Computed values

crystal, space group, theory, bulk modulus [GPa]
BaMo₂O₃(PO₄)(P₂O₇), Cc, r2SCAN+U, 58
BaCu₂Se₂, I4/mmm, r2SCAN, 62
Ce₄MgN₅, I4/mmm, r2SCAN, 135
dehydroxylated pyrophyllite (Al2Si4O11), P-1, r2SCAN+D4, 56